Simulation summary

[r2SCAN+SOC] HfSb in P213: E_form = -0.61 eV per atom
[v2-sregTM] LaYPd2In4 in No. 38: electronic density of states near the Fermi level (within about 0.2 eV) = 0.600 states/eV per atom